DFT results

compound, system, theory, remark, vertical distance above the highest heavy atom of the adsorbate-free surface [Å]
unpassivated Si(111) surface in the 2×2 adatom–rest-atom structure, "Cl atom (bonded to Hf; Cl-Hf 2.30 Å) of intact adsorbed HfCl4, surface coverage 0.65 nm⁻²", r²SCAN+rVV10, "the real surface's full reconstruction is left out; partly dissociated, with a bond stretched by over 18%; at best metastable, as a reacted form is lower", 2.8